DFT results

Compound; Space group; System; Method; Remark; Result; measured
zirconium monochloride; P-3m1; isolated sheet, 2 ML; r2SCAN+D3(BJ); -; cleavage energy 0.3 J/m2; -
Cd2Hg3STe4; Cm; -; DFT-PBEsol; -; "shear modulus (Hill average) 14.23 GPa; Young's modulus (Hill average) 38.50 GPa; Poisson's ratio (Hill average) 0.353; longitudinal speed of sound in a polycrystal 2.984 km/s; transverse speed of sound in a polycrystal 1.422 km/s; elastic Debye temperature 149.5 K"; -
YZr2N3(10-10) surface; P-3m1; t_film = 14.2 Å; DFT-PBEsol; -; work function 4.0 eV; -
V9Te8; P1; -; DFT-PBEsol; -; volume 20 Å³/atom; -
Sc3PTe; P21/m; -; PET-MAD-S 1.6 (machine-learned potential); -; formation energy -1.3 eV/atom; -
rubidium chloride; R3m; point defect Ba_Rb (site 1 of 2), 1 of 14 replaced; r2SCAN+D4; doubtful: the moment doesn't fit the electron count, so bands are partly filled on this k-mesh; "net spin moment of the cell 0.749 μB; largest spin moment on one atom 0.013 μB"; -
YLuO3; Cm; -; r2SCAN+D3(BJ)-ATM; -; "theoretical widest gap near the Fermi level 4.583 eV; theoretical gap between filled and empty levels 4.583 eV"; -
MnPd12Au3; P4/mmm; -; DFT-r2SCAN; -; "density of states within about 0.4 eV of the Fermi level 1.016 states/eV per atom; largest spin moment on one atom 4.271 μB"; -
Pt2Te(0001) surface; P63/mmc; t_film = 4.3 Å; SevenNet-l3i5 (machine-learned potential); -; surface energy 1.4 J/m2; -
MgZn2O3; Pm; Hg substituting for Zn (site 4 of 4), 1 in 16; PET-OMat-S (machine-learned potential); -; substitution energy 2.8 eV; -
TiPtCuAl(1 1 0) surface; F-43m; t_film = 6.5 Å; DFT-r2SCAN; -; work function 4.5 eV; -
Pd4Te; P-421c; -; vdW-DF2; -; density of states within about 0.2 eV of the Fermi level 0.415 states/eV per atom; -
La2WO6(0 1 0) surface; Pmn21; t_film = 8.8 Å; DFT-r2SCAN; -; ionization energy 6.6 eV; -
germanium disulfide; P42/nmc; point defect Fe_Ge, 1 of 8 replaced; r2SCAN0; doubtful: the moment doesn't fit the electron count, so bands are partly filled on this k-mesh; "theoretical widest gap near the Fermi level 1.686 eV; theoretical gap between filled and empty levels 0.000 eV; net spin moment of the cell 4.5 μB; largest spin moment on one atom 3.859 μB"; undoped GeS2 (phase not stated): band gap = 3.4 eV
ordered Sn0.5Ge0.5SSe; P21/m; isolated sheet, 3 ML; DFT-HSE06; doubtful; electron affinity 5.6 eV; -
Sc3CoZn2; P4/mmm; neutral point defect Sc_Co, 24-site supercell; DFT-r2SCAN; doubtful; net spin moment of the cell 0.356 μB; -
ZrTa2N; P4/nmm; -; DFT-r2SCAN; -; density of states within about 0.4 eV of the Fermi level 0.610 states/eV per atom; -
Au9Cu2Ag; Cmmm; -; DFT-PBEsol; -; bulk modulus 168 GPa; -
MgMnAu14; P4/mmm; neutral point defect O_i, 32-site supercell; r2SCAN+rVV10; doubtful: the result may have an error that comes from the set-up or the analysis; largest spin moment on one atom 4.372 μB; -
TiMo2Si2C5; P3m1; Ga substituting for Si (site 1 of 2), 1 in 8; DFT-HSE06; -; substitution energy 1.3 eV; -
MgNi5P2(0 1 0) surface; Immm; t_film = 15.9 Å; BEEF-vdW; doubtful: it includes the strain energy of another functional's geometry; surface energy 1.6 J/m2; -
KRhF6; R-3m; -; DFT-PBEsol; -; net magnetic moment 0.2 μB/atom; -
rock-salt indium phosphide; -; point defect W_In, x_W = 6.25%; DFT-r2SCAN; -; "lattice constant a 5.490 Å; mean distance from the doped site to its 6 nearest neighbours 2.517 Å; change in volume per atom -0.212 %"; -
SrZnBiF; P4/nmm; point defect Si_Bi, 1 of 8 replaced; DFT-r2SCAN; -; substitution energy 0.4 eV; -
ordered KI0.25Cl0.75; Pm-3m; -; DFT-PBEsol; -; formation energy -1.9 eV/atom; -
Sn2PtSe5S; Cm; -; r2SCAN+D3(BJ); -; volume 24 Å³/atom; -
HfGeSiN4; Cm; -; SCAN; -; "theoretical widest gap near the Fermi level 2.234 eV; theoretical gap between filled and empty levels 2.234 eV"; -
CaAu6Zn6; C2/m; neutral point defect V_Zn (site 1 of 2), 26-site supercell; DFT (LDA); -; density of states within about 0.4 eV of the Fermi level 0.299 states/eV per atom; -
AuAg3; Cmcm; (110) surface, 9.9 Å film; DFT-r2SCAN; -; work function 4.3 eV; -
lacunar spinel V4GaSe8(0 0 1) surface; F-43m; t_film = 10.0 Å; HISS; doubtful: the cells may differ in a second way, such as a distortion that only some of them made, so their differences needn't come from the stated change; largest spin moment on one atom 2.015 μB; -
W2RuNi2Si4; P3m1; (11-20) surface, 3.9 Å film; HISS; doubtful: it includes the strain energy of another functional's geometry; surface energy 2.0 J/m2; -
V8Sn; I4/mmm; -; DFT-r2SCAN; -; density of states within about 0.2 eV of the Fermi level 1.129 states/eV per atom; -